Simulation summary

TiCoNiSi6(100) surface [I4mm, #107], thickness t = 5.4 Å by DFT (LDA) -> electronic DOS in a window of about ±0.2 eV centered on the Fermi energy 0.494 states/eV per atom
3R-CaSi2 [R-3m], (10-11) surface, 16.1 Å film by DFT-PBEsol -> electronic DOS in a window of about ±0.2 eV centered on the Fermi energy 0.349 states/eV per atom